Relaxed structures from a DFT study of these cases:
- an O vacancy with added H near the interface of amorphous La2O3 on amorphous SiO2
- an O vacancy near the interface of amorphous La2O3 on amorphous SiO2

They can include metastable forms and reference structures, such as a clean host or a free molecule. Learned potentials proposed many of the starting structures, and made any amorphous part.

A periodic cell (HLa36O123Si35, charge +2, net moment 1 μB), relaxed in r2SCAN:
195
Lattice="11 0 0 0 11 0 0 0 26.0342" pbc="T T T"
Si 1.342 3.863 0.075
O 5.673 8.126 0.254
O 0.906 8.192 0.268
La 1.328 0.803 0.436
O 7.386 10.834 0.555
O 9.943 0.434 0.828
La 8.708 2.977 0.782
O 2.722 3.325 0.826
O 0.1 3.262 0.933
La 10.334 6.438 0.884
O 3.034 10.341 1.069
La 2.793 7.169 1.353
O 5.982 3.357 1.58
O 8.794 4.99 2.203
O 5.397 10.648 2.444
La 7.257 9.084 2.505
O 0.908 6.151 2.601
O 9.556 8.419 2.68
La 6.464 5.415 2.768
O 1.272 0.807 2.901
O 8.537 2.032 2.909
O 4.122 5.892 2.929
La 2.769 4.014 3.234
La 10.069 0.04 3.291
La 6.269 1.683 3.412
O 2.618 8.336 3.435
La 3.194 10.591 3.421
O 6.389 7.579 4.064
O 3.766 2.209 4.232
La 9.706 3.951 4.185
La 0.234 7.612 4.265
O 6.819 4.082 4.515
O 7.941 10.265 4.463
O 1.069 3.784 4.79
O 10.244 1.727 5.031
La 4.015 7.276 5.001
O 0.337 9.895 5.082
La 1.483 1.609 5.499
O 3.632 5.071 5.627
O 6.269 1.478 5.744
O 10.021 5.786 5.671
O 3.19 10.474 6.006
La 7.459 8.471 6.094
La 5.315 3.555 6.248
La 8.441 0.99 6.313
O 1.808 7.444 6.269
La 1.538 5.109 6.789
O 5.304 8.125 6.971
La 1.369 9.613 7.088
O 1.728 2.683 7.577
O 8.756 3.028 7.621
O 7.396 10.32 7.618
La 4.943 10.572 7.682
O 10.549 0.262 7.822
La 8.897 5.564 7.833
O 8.864 7.886 7.887
O 6.334 4.987 8.046
O 5.154 2.014 8.337
O 0.007 4.97 8.663
La 10.668 2.443 8.926
O 3 5.215 8.877
O 2.783 10.937 8.921
La 4.891 6.665 8.982
La 9.259 9.843 9.155
La 7.096 2.966 9.326
La 3.19 2.34 9.389
O 4.967 9.141 9.829
O 8.903 1.367 10.118
O 8.441 4.705 10.175
La 1.339 5.558 10.452
O 0.248 8.964 10.486
O 1.325 3.112 10.743
La 2.617 9.599 10.814
O 3.087 7.162 11.091
O 6.042 6.701 11.252
O 8.395 9.784 11.393
O 6.501 2.349 11.633
O 4.122 3.713 11.592
La 6.279 8.953 11.652
O 3.573 0.679 11.919
La 8.054 5.393 12.189
La 8.524 1.149 12.295
Si 5.39 3.155 12.486
O 10.584 6.231 12.647
La 10.287 8.757 12.584
La 4.218 6.029 12.707
La 2.106 2.546 12.823
O 0.17 1.363 13.061
O 1.878 4.998 13.069
O 1.548 9.565 13.078
O 8.879 3.355 13.247
O 6.004 4.494 13.159
Si 4.547 0.497 13.345
O 8.04 7.689 13.353
O 4.709 2.16 13.607
Si 0.541 5.593 13.791
O 9.561 10.62 13.984
O 5.617 7.862 14.149
O 6.057 0.088 14.278
O 3.344 0.132 14.426
Si 10.666 0.692 14.462
Si 2.092 10.103 14.493
Si 9.501 3.444 14.726
O 10.823 4.419 14.663
Si 7.23 7.829 14.725
O 0.99 6.787 14.842
H 4.98 8.267 14.757
O 9.983 1.974 15.256
O 3.567 6.262 15.344
O 2.67 8.781 15.285
O 0.9 10.946 15.252
O 7.42 9.198 15.531
O 8.356 4.09 15.699
O 7.473 6.569 15.69
Si 2.27 7.273 15.698
Si 6.63 10.613 15.747
O 5.711 4.726 16.151
Si 7.298 5.113 16.382
O 7.663 0.617 16.508
Si 4.279 5.34 16.565
O 5.407 10.294 16.77
O 3.146 4.239 16.907
O 2.104 7.239 17.3
O 0.942 2.893 17.67
O 4.512 6.379 17.78
Si 8.205 1.215 17.921
O 9.822 1.374 18.011
O 7.637 5.201 17.967
Si 2.357 3.519 18.142
O 7.514 2.656 18.185
Si 3.361 7.394 18.345
Si 5.161 9.895 18.324
O 3.903 8.893 18.365
O 3.354 2.361 18.64
Si 10.726 2.539 18.698
O 9.756 3.829 18.913
Si 8.139 3.971 18.907
O 6.481 9.16 18.961
O 4.791 0.215 19.181
O 7.796 0.328 19.193
O 1.945 4.574 19.306
Si 3.737 1.275 19.772
O 2.932 6.928 19.8
Si 7.561 9.923 19.919
O 0.365 2.132 20.138
O 9.008 9.232 20.184
O 2.415 0.491 20.274
O 7.614 4.106 20.425
Si 2.512 5.525 20.484
O 4.398 2.116 20.998
O 3.817 4.763 21.044
Si 1.075 0.989 21.056
O 0.315 8.215 21.135
O 10.997 10.805 21.163
Si 10.22 9.4 21.275
O 6.8 10.164 21.326
O 1.484 5.944 21.671
Si 4.372 3.491 21.849
Si 7.425 3.842 22.002
Si 1.325 7.495 22.183
O 2.852 8.103 22.192
O 5.844 3.845 22.379
O 1.591 1.554 22.491
O 8.008 2.4 22.494
O 9.526 9.344 22.723
O 8.093 5.033 22.845
Si 6.297 10.102 22.831
O 4.742 9.704 23.055
O 3.474 3.304 23.191
Si 3.858 8.379 23.408
O 6.387 0.552 23.551
O 0.801 7.765 23.689
O 7.15 9.034 23.698
Si 2.418 2.161 23.753
O 4.899 7.209 23.799
Si 7.55 1.663 23.875
Si 8.725 8.697 23.938
O 8.946 7.124 24.115
Si 8.259 5.665 24.32
O 8.804 0.884 24.567
O 1.333 2.949 24.695
O 0.925 10.34 24.703
O 3.329 1.282 24.768
O 3.012 8.678 24.776
Si 1.306 8.82 24.877
O 6.96 2.688 24.952
O 6.803 5.917 25.048
O 9.17 4.867 25.343
Si 5.479 6.85 25.299
O 9.166 9.332 25.357
La 4.843 3.558 25.653
Si 8.826 10.849 25.864
O 1.345 5.445 25.954
O 4.459 5.825 26.018
La 4.914 10.468 26.021

A periodic cell (HLa36O123Si35, charge +2, net moment 1 μB), relaxed in r2SCAN:
195
Lattice="11 0 0 0 11 0 0 0 26.0342" pbc="T T T"
O 4.5 5.831 0.027
Si 1.371 3.861 0.082
O 5.706 8.132 0.264
O 0.907 8.188 0.279
La 1.35 0.796 0.444
O 7.402 10.852 0.556
O 9.957 0.456 0.819
La 8.718 2.983 0.768
O 2.745 3.31 0.831
La 10.375 6.397 0.858
O 0.114 3.309 0.952
O 3.051 10.326 1.082
La 2.814 7.203 1.365
O 6.01 3.369 1.565
O 8.808 5.018 2.187
O 5.413 10.671 2.443
La 7.273 9.107 2.506
O 0.927 6.17 2.6
La 6.466 5.445 2.729
O 9.579 8.501 2.736
O 1.291 0.815 2.909
O 8.559 2.06 2.897
O 4.13 5.916 2.942
La 2.782 4.033 3.23
La 10.077 0.05 3.29
La 6.296 1.706 3.407
La 3.223 10.614 3.434
O 2.627 8.361 3.453
O 6.4 7.605 4.059
O 3.791 2.232 4.231
La 9.72 3.971 4.17
La 0.258 7.647 4.266
O 6.818 4.123 4.485
O 7.932 10.312 4.464
O 1.08 3.801 4.779
O 10.246 1.752 5.025
La 4.03 7.296 5.013
O 0.343 9.93 5.109
La 1.479 1.621 5.487
O 3.637 5.092 5.636
O 6.312 1.542 5.742
O 10.064 5.794 5.685
O 3.201 10.502 6.03
La 7.461 8.503 6.092
La 5.339 3.59 6.219
La 8.463 0.996 6.32
O 1.827 7.469 6.292
La 1.54 5.128 6.782
O 5.321 8.144 6.975
La 1.383 9.639 7.114
O 1.694 2.711 7.558
O 8.772 3.057 7.61
O 7.405 10.336 7.629
La 4.945 10.578 7.736
O 10.551 0.296 7.85
La 8.953 5.611 7.831
O 8.898 7.917 7.869
O 6.387 5.006 8.026
O 5.185 2.027 8.374
O 0.046 5.011 8.686
O 3.049 5.125 8.901
La 10.662 2.472 8.954
La 4.915 6.676 8.996
O 2.803 10.975 8.951
La 9.279 9.85 9.166
La 3.179 2.461 9.323
La 7.133 3.036 9.264
O 4.96 9.134 9.841
O 8.868 1.405 10.135
O 8.51 4.669 10.181
La 1.392 5.566 10.493
O 0.289 8.969 10.472
O 1.319 3.098 10.755
La 2.672 9.612 10.826
O 6.118 6.65 11.126
O 3.135 7.157 11.117
H 5.498 1.357 11.359
O 8.438 9.808 11.404
O 6.169 2.067 11.559
O 4.03 3.704 11.629
La 6.328 8.873 11.689
O 3.811 0.666 11.937
La 8.136 5.448 12.177
La 8.575 1.091 12.307
Si 5.26 3.144 12.52
O 10.664 6.222 12.589
La 10.333 8.749 12.597
La 2.078 2.542 12.837
La 4.3 6.115 12.783
O 6.117 4.392 12.989
O 0.124 1.372 13.05
O 1.903 4.965 13.116
O 1.574 9.633 13.076
O 8.829 3.32 13.202
O 8.199 7.683 13.339
Si 4.594 0.496 13.476
O 4.659 2.206 13.705
Si 0.555 5.585 13.79
O 5.699 7.718 13.85
O 9.563 10.615 13.987
O 6.058 0.195 14.371
O 3.319 0.17 14.464
Si 10.646 0.704 14.472
Si 2.076 10.129 14.523
O 10.758 4.426 14.613
Si 7.149 7.775 14.589
Si 9.446 3.438 14.69
O 0.97 6.781 14.847
O 9.942 1.983 15.243
O 2.559 8.815 15.347
O 0.887 10.997 15.261
O 3.528 6.271 15.353
O 7.332 9.144 15.431
O 7.447 6.541 15.604
O 8.295 4.064 15.653
Si 2.243 7.286 15.716
Si 6.625 10.556 15.781
O 5.664 4.727 16.094
Si 7.255 5.114 16.328
O 7.714 0.501 16.549
Si 4.247 5.345 16.556
O 5.402 10.304 16.813
O 3.125 4.23 16.905
O 2.09 7.222 17.321
O 0.941 2.877 17.683
O 4.496 6.352 17.794
Si 8.218 1.172 17.938
O 7.596 5.169 17.919
O 9.833 1.349 18.029
Si 2.355 3.509 18.147
O 7.514 2.616 18.155
Si 3.354 7.378 18.356
O 3.903 8.873 18.393
Si 5.156 9.88 18.353
O 3.361 2.356 18.644
Si 10.716 2.534 18.704
O 9.735 3.821 18.882
Si 8.115 3.95 18.866
O 6.486 9.153 18.98
O 4.781 0.194 19.221
O 7.806 0.329 19.242
O 1.943 4.559 19.317
Si 3.729 1.269 19.781
O 2.922 6.919 19.815
Si 7.564 9.911 19.94
O 0.344 2.148 20.157
O 9.011 9.217 20.2
O 2.394 0.501 20.275
O 7.597 4.09 20.394
Si 2.503 5.516 20.493
O 4.385 2.11 21.012
Si 1.061 1 21.064
O 3.807 4.758 21.063
O 0.327 8.224 21.151
O 10.986 10.813 21.175
Si 10.224 9.402 21.286
O 6.8 10.137 21.348
O 1.476 5.939 21.683
Si 4.371 3.486 21.857
Si 7.424 3.841 21.976
Si 1.331 7.49 22.194
O 2.862 8.091 22.213
O 5.847 3.843 22.373
O 1.589 1.557 22.5
O 8.011 2.403 22.481
O 9.53 9.347 22.736
O 8.092 5.039 22.82
Si 6.301 10.095 22.85
O 4.747 9.697 23.091
O 3.484 3.296 23.209
Si 3.865 8.367 23.429
O 6.393 0.553 23.554
O 0.805 7.76 23.702
O 7.156 9.035 23.726
Si 2.425 2.152 23.76
O 4.907 7.198 23.821
Si 7.558 1.667 23.864
Si 8.733 8.698 23.951
O 8.955 7.123 24.117
Si 8.27 5.659 24.3
O 8.813 0.887 24.557
O 1.341 2.936 24.712
O 0.939 10.336 24.715
O 3.334 1.267 24.773
O 3.016 8.662 24.797
O 6.972 2.693 24.943
Si 1.311 8.813 24.887
O 6.822 5.909 25.047
O 9.192 4.853 25.309
Si 5.506 6.851 25.316
O 9.179 9.337 25.369
La 4.862 3.568 25.643
O 1.397 5.444 25.948
Si 8.84 10.86 25.859
La 4.928 10.475 26.022

A periodic cell (HLa36O123Si35, charge +2, net moment 1 μB), relaxed in r2SCAN:
195
Lattice="11 0 0 0 11 0 0 0 26.0342" pbc="T T T"
O 4.473 5.818 -0.002
Si 1.357 3.853 0.071
O 5.69 8.114 0.251
O 0.909 8.182 0.265
La 1.343 0.789 0.43
O 7.397 10.827 0.553
O 9.953 0.435 0.814
La 8.715 2.97 0.769
O 2.733 3.31 0.825
O 0.107 3.274 0.931
La 10.357 6.409 0.859
O 3.048 10.321 1.07
La 2.807 7.186 1.356
O 6.001 3.359 1.573
O 8.807 4.997 2.19
O 5.411 10.654 2.446
La 7.274 9.088 2.523
O 0.924 6.159 2.59
La 6.474 5.426 2.749
O 9.575 8.451 2.701
O 1.285 0.806 2.898
O 8.552 2.034 2.898
O 4.133 5.899 2.938
La 2.776 4.024 3.225
La 10.078 0.046 3.285
La 6.288 1.689 3.413
O 2.626 8.344 3.444
La 3.21 10.599 3.423
O 6.406 7.582 4.075
O 3.781 2.227 4.231
La 9.701 3.958 4.183
La 0.243 7.62 4.257
O 6.851 4.098 4.499
O 7.948 10.274 4.475
O 1.077 3.801 4.782
O 10.255 1.737 5.026
La 4.029 7.283 5.01
O 0.33 9.905 5.091
La 1.491 1.63 5.496
O 6.304 1.5 5.744
O 3.64 5.087 5.651
O 10.042 5.788 5.682
O 3.188 10.503 6.006
La 7.468 8.486 6.12
La 5.345 3.574 6.232
La 8.471 0.982 6.327
O 1.817 7.46 6.287
La 1.527 5.122 6.788
O 5.317 8.142 6.971
La 1.368 9.632 7.081
O 1.685 2.707 7.578
O 8.776 3.017 7.635
O 7.402 10.338 7.651
La 4.941 10.6 7.696
La 8.91 5.574 7.848
O 10.536 0.266 7.864
O 8.874 7.899 7.921
O 6.358 4.984 8.033
O 5.146 2.034 8.324
O 0.026 5.009 8.684
O 3.023 5.143 8.906
O 2.787 10.961 8.919
La 10.654 2.464 8.978
La 4.905 6.656 8.977
La 9.261 9.857 9.207
La 7.103 2.952 9.32
La 3.188 2.478 9.353
O 4.928 9.161 9.833
O 8.899 1.354 10.18
O 8.486 4.655 10.154
La 1.358 5.603 10.479
O 0.236 9.015 10.613
O 1.328 3.144 10.779
La 2.693 9.642 10.767
O 6.087 6.657 11.116
O 3.092 7.21 11.101
O 8.387 9.784 11.463
O 6.485 2.338 11.626
O 4.122 3.71 11.573
La 6.266 8.879 11.69
O 3.519 0.654 12.03
La 8.065 5.374 12.159
La 8.433 1.107 12.34
Si 5.387 3.17 12.471
O 10.607 6.228 12.606
La 10.183 8.719 12.651
La 2.172 2.641 12.844
La 4.279 6.113 12.763
H 1.105 10.787 12.925
O 6.029 4.498 13.131
O 1.901 5.049 13.086
O 0.38 1.191 13.166
O 8.948 3.316 13.199
O 1.513 9.884 13.18
O 8.124 7.62 13.334
Si 4.546 0.523 13.423
O 4.696 2.204 13.612
Si 0.545 5.623 13.78
O 5.629 7.759 13.858
O 9.58 10.644 14.054
O 6.053 0.166 14.307
O 3.366 0.234 14.585
Si 10.68 0.694 14.572
Si 7.082 7.762 14.588
Si 9.503 3.473 14.699
O 10.817 4.458 14.654
Si 2.128 10.225 14.713
O 0.965 6.838 14.818
O 10.018 2.024 15.257
O 3.521 6.245 15.347
O 2.609 8.794 15.257
O 7.33 9.141 15.401
O 0.879 10.965 15.455
O 8.314 4.095 15.621
O 7.364 6.549 15.628
Si 2.257 7.278 15.692
Si 6.614 10.556 15.734
O 5.658 4.676 16.132
Si 7.243 5.104 16.326
O 7.701 0.513 16.502
Si 4.242 5.317 16.554
O 5.406 10.299 16.788
O 3.104 4.217 16.893
O 2.088 7.262 17.291
O 0.937 2.848 17.672
O 4.478 6.34 17.782
Si 8.204 1.163 17.904
O 7.611 5.161 17.911
O 9.822 1.329 18.003
O 7.512 2.612 18.13
Si 2.344 3.492 18.139
Si 3.348 7.379 18.341
Si 5.162 9.876 18.33
O 3.906 8.871 18.37
O 3.36 2.348 18.634
Si 10.71 2.507 18.69
O 9.737 3.798 18.869
Si 8.119 3.936 18.855
O 6.482 9.14 18.966
O 4.782 0.189 19.198
O 7.788 0.316 19.203
O 1.928 4.546 19.304
Si 3.731 1.26 19.77
O 2.9 6.911 19.791
Si 7.561 9.905 19.921
O 0.336 2.119 20.142
O 9.013 9.219 20.179
O 2.398 0.488 20.263
O 7.605 4.07 20.384
Si 2.494 5.505 20.477
O 4.387 2.102 20.998
O 3.803 4.749 21.036
Si 1.065 0.983 21.056
O 0.316 8.203 21.135
O 10.995 10.792 21.174
Si 10.22 9.387 21.274
O 6.804 10.137 21.331
O 1.474 5.926 21.671
Si 4.369 3.481 21.84
Si 7.425 3.828 21.968
Si 1.324 7.478 22.181
O 2.854 8.081 22.193
O 5.846 3.839 22.353
O 1.593 1.55 22.486
O 8.006 2.389 22.477
O 9.519 9.327 22.719
O 8.093 5.023 22.814
Si 6.296 10.089 22.833
O 4.742 9.689 23.058
O 3.483 3.294 23.191
Si 3.859 8.362 23.408
O 6.385 0.544 23.543
Si 2.426 2.149 23.748
O 0.8 7.752 23.688
O 7.147 9.029 23.712
O 4.9 7.193 23.801
Si 7.551 1.655 23.861
Si 8.723 8.686 23.938
O 8.939 7.111 24.109
Si 8.258 5.645 24.296
O 8.804 0.873 24.555
O 1.341 2.935 24.695
O 0.933 10.329 24.7
O 3.334 1.267 24.763
O 3.013 8.661 24.776
O 6.964 2.68 24.94
Si 1.308 8.807 24.872
O 6.803 5.891 25.031
O 9.176 4.847 25.314
Si 5.488 6.837 25.298
O 9.176 9.323 25.354
La 4.855 3.554 25.647
O 1.369 5.435 25.944
Si 8.835 10.842 25.855
La 4.931 10.456 26.02

A periodic cell (HLa36O123Si35, charge +2, net moment 1 μB), relaxed in r2SCAN:
195
Lattice="11 0 0 0 11 0 0 0 26.0342" pbc="T T T"
La 4.928 10.491 0.01
Si 1.39 3.877 0.083
O 4.574 5.82 0.062
O 5.745 8.137 0.281
O 0.903 8.181 0.29
La 1.352 0.823 0.465
O 7.424 10.842 0.554
O 9.973 0.471 0.833
La 8.718 2.984 0.778
O 2.756 3.332 0.849
O 0.127 3.32 0.937
La 10.364 6.391 0.864
O 3.04 10.356 1.083
La 2.814 7.167 1.356
O 6.038 3.327 1.567
O 8.784 4.993 2.188
O 5.401 10.659 2.434
La 7.252 9.066 2.473
O 0.922 6.137 2.593
O 9.54 8.436 2.677
La 6.435 5.408 2.753
O 1.271 0.82 2.922
O 8.536 2.036 2.904
O 4.099 5.875 2.943
La 2.71 4.021 3.25
La 10.048 0.037 3.285
La 6.285 1.67 3.416
O 2.611 8.346 3.422
La 3.195 10.6 3.435
O 6.364 7.573 4.043
La 9.642 3.943 4.203
La 0.196 7.605 4.239
O 3.747 2.242 4.274
O 7.904 10.289 4.436
O 6.784 4.059 4.499
O 1 3.783 4.795
O 10.207 1.715 5.031
La 3.971 7.265 4.998
O 0.269 9.884 5.066
La 1.431 1.616 5.516
O 3.559 5.069 5.627
O 9.958 5.803 5.656
O 6.223 1.453 5.764
O 3.131 10.48 5.982
La 7.401 8.486 6.063
La 5.225 3.519 6.207
O 1.751 7.452 6.238
La 8.411 0.972 6.309
La 1.453 5.129 6.781
O 5.251 8.138 6.944
La 1.295 9.607 7.061
O 1.608 2.698 7.601
O 8.688 3.037 7.568
O 7.334 10.323 7.62
La 4.873 10.57 7.666
O 10.47 0.258 7.829
La 8.805 5.57 7.807
O 8.772 7.885 7.863
O 6.259 4.956 8.023
O 4.998 2.017 8.33
O 10.913 5.025 8.637
O 2.88 5.307 8.842
La 10.538 2.51 8.94
La 4.819 6.645 8.946
O 2.68 10.895 8.855
La 9.18 9.831 9.13
La 6.998 2.941 9.264
La 3.048 2.299 9.394
O 4.868 9.154 9.833
O 8.793 1.346 10.086
O 8.419 4.607 10.148
La 1.246 5.71 10.41
O 0.206 8.748 10.394
O 1.155 3.245 10.74
La 2.461 9.495 10.7
O 6.047 6.621 11.106
O 3.079 7.181 11.067
O 8.338 9.762 11.38
O 6.375 2.315 11.554
O 3.982 3.677 11.561
La 6.226 8.829 11.624
O 3.138 0.806 11.703
La 7.992 5.336 12.15
La 8.422 1.095 12.27
Si 5.276 3.143 12.395
La 10.166 8.697 12.572
O 10.523 6.229 12.699
La 1.8 2.748 12.783
La 4.213 6.106 12.758
Si 4.163 0.562 12.931
O 10.991 1.354 12.946
O 1.864 5.132 13.048
O 1.457 9.457 13.002
O 5.91 4.429 13.126
O 8.803 3.298 13.22
O 8.074 7.612 13.282
O 4.627 2.042 13.496
Si 0.509 5.611 13.816
O 5.599 7.787 13.851
O 9.552 10.547 13.998
O 3.42 10.865 14.184
Si 10.623 0.673 14.39
Si 2.037 10.011 14.391
O 10.878 4.268 14.52
O 6.714 0.523 14.608
Si 7.065 7.759 14.554
H 6.103 1.263 14.744
Si 9.479 3.392 14.675
O 0.916 6.682 14.991
O 0.974 0.051 15.089
O 9.949 1.929 15.238
O 2.475 8.761 15.319
O 3.535 6.247 15.354
O 7.37 9.12 15.385
O 8.393 4.117 15.646
O 7.365 6.544 15.597
Si 2.236 7.236 15.756
Si 6.959 10.562 15.941
O 5.709 4.651 16.108
Si 7.286 5.105 16.32
Si 4.303 5.323 16.532
O 5.588 10.477 16.806
O 8.095 0.219 16.882
O 3.182 4.213 16.884
O 2.182 7.23 17.367
O 1.014 2.922 17.766
O 4.591 6.337 17.756
O 7.644 5.141 17.909
O 7.685 2.574 18.144
Si 8.419 1.127 18.177
Si 2.443 3.552 18.172
O 10.017 1.331 18.291
Si 3.495 7.401 18.335
O 4.07 8.89 18.265
Si 5.274 9.956 18.312
O 3.445 2.4 18.678
Si 10.839 2.61 18.846
Si 8.191 3.946 18.87
O 9.815 3.871 18.948
O 6.629 9.261 18.912
O 4.829 0.212 19.226
O 2.073 4.664 19.294
O 7.889 0.443 19.537
Si 3.785 1.29 19.802
O 3.131 6.987 19.83
Si 7.623 9.931 20.014
O 9.076 9.236 20.227
O 2.441 0.524 20.276
O 0.495 2.291 20.302
O 7.629 4.073 20.384
Si 2.636 5.593 20.49
O 4.437 2.115 21.042
Si 1.142 1.034 21.117
O 3.891 4.78 21.086
O 0.412 8.303 21.158
O 0.016 10.888 21.18
Si 10.287 9.456 21.308
O 6.756 9.958 21.372
O 1.574 6.016 21.646
Si 4.434 3.498 21.879
Si 7.486 3.854 21.977
Si 1.401 7.548 22.198
O 2.925 8.159 22.242
O 5.914 3.837 22.391
O 8.1 2.435 22.496
O 1.7 1.499 22.564
O 8.141 5.076 22.796
O 9.583 9.378 22.753
Si 6.343 10.065 22.898
O 3.539 3.316 23.226
O 4.793 9.717 23.226
O 6.475 0.562 23.489
Si 3.902 8.376 23.491
O 0.851 7.78 23.701
Si 2.501 2.165 23.8
O 4.932 7.19 23.849
O 7.217 9.029 23.777
Si 7.616 1.676 23.857
Si 8.801 8.706 23.97
O 9.034 7.13 24.122
Si 8.323 5.672 24.288
O 8.856 0.889 24.567
O 1.39 2.946 24.716
O 0.989 10.344 24.733
O 3.419 1.311 24.829
O 6.998 2.682 24.937
O 3.039 8.637 24.854
Si 1.334 8.817 24.913
O 6.884 5.939 25.039
O 9.225 4.84 25.293
Si 5.558 6.852 25.338
O 9.241 9.346 25.386
La 4.89 3.55 25.666
O 1.415 5.458 25.937
Si 8.867 10.862 25.87

A periodic cell (HLa36O123Si35, charge +3), relaxed in r2SCAN:
195
Lattice="11 0 0 0 11 0 0 0 26.0342" pbc="T T T"
La 4.867 10.508 0.046
O 4.7 5.841 0.311
O 0.897 8.19 0.346
O 5.814 8.189 0.289
La 1.307 0.902 0.36
O 7.391 10.892 0.607
O 2.709 3.453 0.679
O 9.949 0.494 0.816
La 8.681 3.033 0.751
La 10.225 6.485 0.832
O 0.118 3.359 0.887
O 2.955 10.488 1.08
La 2.712 7.016 1.386
O 5.88 3.236 1.52
O 8.606 4.997 2.166
La 7.238 9.039 2.427
O 5.316 10.626 2.447
O 0.801 6.094 2.541
O 9.518 8.326 2.538
La 6.157 5.349 2.706
O 1.326 1.195 2.887
O 8.478 2.082 2.871
La 2.271 3.822 3.063
La 10.062 0.201 3.244
La 6.284 1.616 3.338
O 3.842 5.605 3.285
O 2.579 8.292 3.31
La 3.017 10.55 3.427
O 6.272 7.529 3.914
La 0.176 7.666 4.111
La 9.288 4.107 4.265
O 8.073 10.247 4.38
O 6.704 3.99 4.467
O 3.426 2.557 4.669
O 0.613 10.09 4.812
O 0.763 4.01 4.878
O 10.103 1.811 4.978
La 4.009 7.401 5.082
O 9.338 6.208 5.505
La 1.268 1.725 5.574
O 6.152 1.359 5.662
O 3.462 9.889 5.807
La 7.694 8.302 5.918
O 1.611 7.435 6.089
La 5.141 3.472 6.194
La 8.368 1.001 6.296
La 1.538 5.169 6.738
O 3.83 5.545 6.791
O 5.578 8.063 6.832
La 1.439 9.604 6.939
O 8.708 3.074 7.522
O 7.53 10.272 7.535
La 5.085 10.438 7.515
O 1.69 2.819 7.583
O 10.649 0.278 7.699
La 8.784 5.593 7.861
O 8.799 7.864 8.014
O 6.418 4.869 8.11
O 5.142 1.973 8.266
O 0.033 5.152 8.506
O 2.826 10.737 8.57
La 4.995 6.663 8.718
La 10.598 2.612 8.91
La 9.319 9.847 9.089
La 3.111 2.022 9.343
La 7.042 2.921 9.293
O 5.029 9.062 9.655
O 8.897 1.336 9.982
O 8.665 4.524 10.187
O 3.06 6.578 10.366
La 0.899 5.874 10.522
O 0.323 8.52 10.501
O 1.181 3.359 10.575
La 2.592 9.562 10.71
O 6.146 6.577 10.989
O 2.749 0.824 11.294
O 4.102 3.515 11.371
O 8.507 9.802 11.352
La 6.333 8.762 11.502
O 6.389 2.058 11.661
La 8.595 1.116 12.187
La 8.054 5.347 12.152
Si 5.334 3.078 12.312
O 4.062 8.699 12.406
La 1.91 2.571 12.532
La 4.219 6.079 12.456
O 10.546 6.203 12.639
La 10.224 8.734 12.635
O 5.955 4.415 12.938
O 10.981 1.399 13.001
O 1.866 5.1 12.981
O 1.441 9.643 13.027
O 8.807 3.321 13.247
O 8.183 7.605 13.297
H 4.24 8.676 13.357
O 4.55 2.249 13.612
Si 0.537 5.588 13.781
O 5.718 7.48 13.873
O 9.521 10.617 14.047
Si 4.713 0.831 14.251
O 3.405 0.023 14.389
Si 10.608 0.732 14.448
Si 2 10.087 14.441
O 6.156 0.336 14.629
O 10.817 4.378 14.596
Si 7.15 7.657 14.557
Si 9.471 3.432 14.71
O 0.931 6.781 14.848
O 0.949 0.096 15.175
O 9.958 1.985 15.293
O 3.505 6.262 15.308
O 2.534 8.81 15.274
O 7.31 9.093 15.333
O 8.338 4.059 15.695
O 7.555 6.546 15.67
Si 2.235 7.271 15.677
Si 6.787 10.45 15.953
O 5.699 4.751 16.081
Si 7.291 5.112 16.352
Si 4.268 5.375 16.503
O 7.889 0.332 16.705
O 3.178 4.232 16.886
O 5.469 10.299 16.867
O 2.097 7.27 17.287
O 0.975 2.915 17.692
O 4.499 6.39 17.744
O 7.587 5.128 17.951
Si 8.331 1.123 18.063
O 9.932 1.32 18.122
Si 2.406 3.525 18.132
O 7.583 2.554 18.165
Si 3.356 7.4 18.327
O 3.921 8.895 18.398
Si 5.185 9.875 18.42
O 3.396 2.333 18.589
Si 10.778 2.564 18.738
O 9.758 3.82 18.905
Si 8.136 3.915 18.879
O 6.532 9.163 19.007
O 4.825 0.21 19.25
O 2.024 4.561 19.323
O 7.883 0.326 19.381
Si 3.747 1.287 19.77
O 2.918 6.957 19.791
Si 7.59 9.887 20.022
O 0.414 2.195 20.188
O 2.422 0.498 20.252
O 9.02 9.167 20.286
O 7.593 4.04 20.398
Si 2.547 5.552 20.489
Si 1.091 0.993 21.049
O 4.377 2.166 20.984
O 3.887 4.843 21.049
O 10.998 10.819 21.14
O 0.368 8.232 21.215
Si 10.259 9.403 21.334
O 6.758 10.089 21.39
O 1.514 5.938 21.688
Si 4.387 3.539 21.832
Si 7.434 3.824 21.983
Si 1.36 7.473 22.25
O 2.901 8.047 22.293
O 5.859 3.833 22.402
O 1.622 1.517 22.489
O 8.016 2.385 22.489
O 8.107 5.043 22.797
O 9.587 9.389 22.799
Si 6.301 10.056 22.907
O 3.454 3.366 23.157
O 4.766 9.637 23.208
Si 3.866 8.319 23.539
O 6.39 0.529 23.581
Si 2.418 2.208 23.711
O 7.188 8.991 23.736
O 0.831 7.745 23.758
Si 7.556 1.65 23.867
O 4.848 7.113 23.979
Si 8.767 8.704 23.979
O 9.007 7.125 24.129
Si 8.3 5.662 24.272
O 8.804 0.867 24.563
O 1.281 2.993 24.602
O 0.928 10.322 24.742
O 3.326 1.364 24.758
O 6.975 2.694 24.933
O 3.015 8.658 24.896
O 6.868 5.922 25.045
Si 1.31 8.807 24.951
O 9.215 4.841 25.275
Si 5.584 6.861 25.429
O 9.154 9.336 25.421
La 4.857 3.567 25.569
O 1.307 5.53 25.836
Si 8.818 10.872 25.886
Si 1.303 3.949 25.974
